{"formula": "Nb₅Se₂", "sg": "I4/mmm", "xc": "rVV10", "volume [Å³/atom]": 19.6}